Computed values

Crystal & Space group & System & Functional & Remark & Result \\
\hline
LiNb6Cl19 & Pmma & S on Cl's site, site 4j at 0.15 0.5 0.93, in the growth that favours it most & r²SCAN+rVV10 with HSE06 band edges & - & formation energy in the +1 charge state with the Fermi level at the valence band maximum 0.24 eV; formation energy in the 0 charge state with the Fermi level at the valence band maximum 0.43 eV; formation energy in the -1 charge state with the Fermi level at the valence band maximum 1.50 eV \\
La2MgZnTe5 & Cmc21 & La vacancy, site 4a at 0 0.11 0, in the growth that favours it most & r²SCAN+rVV10 with HSE06 band edges & further charges may be stable & formation energy in the +1 charge state with the Fermi level at the valence band maximum 2.51 eV; formation energy in the -1 charge state with the Fermi level at the valence band maximum 2.59 eV; formation energy in the -2 charge state with the Fermi level at the valence band maximum 3.06 eV; formation energy in the -3 charge state with the Fermi level at the valence band maximum 3.65 eV \\
Ta6O19Te2 & P63/m & O monovacancy, most favourable growth environment for this defect, position 12i, (x, y, z) = (0.06, 0.63, 0.56) & r²SCAN+rVV10 with HSE06 band edges & - & formation energy in the +2 charge state with the Fermi level at the valence band maximum -3.05 eV; formation energy in the +1 charge state with the Fermi level at the valence band maximum -0.43 eV; formation energy in the 0 charge state with the Fermi level at the valence band maximum 1.92 eV \\
4M-yttrium selenide fluoride & - & Y self-interstitial, at the chemical potential limit most favorable to the defect & r²SCAN with HSE06 band edges & - & formation energy in the +3 charge state with the Fermi level at the valence band maximum -1.93 eV; formation energy in the +2 charge state with the Fermi level at the valence band maximum -0.62 eV; formation energy in the +1 charge state with the Fermi level at the valence band maximum 1.46 eV; formation energy in the 0 charge state with the Fermi level at the valence band maximum 4.05 eV; formation energy in the -1 charge state with the Fermi level at the valence band maximum 7.06 eV; formation energy in the -2 charge state with the Fermi level at the valence band maximum 10.11 eV \\